Computed values

Calculations on a Zr atom (bonded to 6 O at 2.07 to 2.33 Å; 2.1 Å from the defect's centre; 4.0 Å into the orthorhombic Hf0.5Zr0.5O2 from the interface) at an O vacancy (charge 0; 4.5 Å into the orthorhombic Hf0.5Zr0.5O2 from the interface) in a stack of o-phase Hf0.5Zr0.5O2(100) on an amorphous SiO2 layer with HSE06 ΔSCF (remark: atoms' shifts narrowly missed their lab check; one small model of the interface; the alloy is an ordered stand-in) yield a core-level Zr 3d binding-energy shift (relative to the same atom without the defect) of -1.18 eV.
Calculations on the Ga–vacancy complex (Ga_Zr–V_O) in monoclinic zirconium(IV) oxide (charge -3, on the O site with 3 Zr at 2.05 to 2.16 Å, atom: Zr with 6 O at 2.08 to 2.24 Å and 1 Ga at 2.75 Å, 2.1 Å from the defect) with r2SCAN ΔSCF (remark: such values missed their lab check, which had only other elements) yield a core-level Zr 3d binding-energy shift (relative to the perfect crystal) of -2.05 eV, an initial-state part of the Zr 3d shift (relative to the perfect crystal) of -1.00 eV and a final-state (screening) part of the Zr 3d shift (relative to the perfect crystal) of -1.05 eV.
With PBEsol ΔSCF on r2SCAN geometries, we obtain for Y on the Zr site in zircon-type ZrSiO4 (charge -1, atom: Zr with 8 O at 2.10 to 2.34 Å, 3.6 Å from the defect) (remark: such values missed their lab check, which had only other elements) a core-level Zr 3d binding-energy shift (relative to the perfect crystal) of -0.29 eV.
Calculations on the F–Y complex (F_O–Y_Hf) in ordered Hf0.5Zr0.5O2 (Pc) (polar orthorhombic phase, Hf and Zr in alternate (001) planes, charge -2, on the O site with 2 Zr at 2.04 to 2.16 Å and 1 Hf at 2.13 Å, atom: Zr with 6 O at 2.09 to 2.53 Å and 1 F at 2.18 Å, 2.2 Å from the defect) with HSE06 ΔSCF on r2SCAN geometries (remark: such values missed their lab check, which had only other elements) yield a core-level Zr 3d binding-energy shift (relative to the perfect crystal) of -2.28 eV.
With r2SCAN ΔSCF on HSE06 geometries, we obtain for a Zr atom (bonded to 6 O at 2.10 to 2.22 Å; 2.2 Å from the defect's centre; 2.6 Å into the amorphous ZrO2 from the interface) at an O vacancy (charge 0; 1.9 Å into the amorphous ZrO2 from the interface) in a stack of amorphous Al2O3 capped with amorphous ZrO2 (remark: atoms' shifts narrowly missed their lab check; one small model of the interface) a core-level Zr 3d binding-energy shift (relative to the mean line inside the amorphous ZrO2 without the defect) of -0.87 eV.
Calculations on Zr on Ga's site next to interstitial O in beta-Ga2O3 (C2/m) (charge -1, on the Ga site with 6 O at 1.94 to 2.07 Å, atom: Zr with 7 O at 2.04 to 2.33 Å, part of the defect) with PBEsol ΔSCF on r2SCAN geometries (remark: such values missed their lab check, which had only other elements) yield a core-level Zr 3d binding-energy shift (relative to Zr on Ga's site at charge +1) of -1.57 eV.
Calculations on Zr on Y's site in cubic Y2O3 (Ia-3) (charge -1, on the Y site with 6 O at 2.25 to 2.33 Å, atom: Zr with 6 O at 2.11 to 2.74 Å, part of the defect) with PBEsol ΔSCF on r2SCAN geometries (remark: such values missed their lab check, which had only other elements) yield a core-level Zr 3d binding-energy shift (relative to Zr on Y's site at charge +1) of -1.75 eV.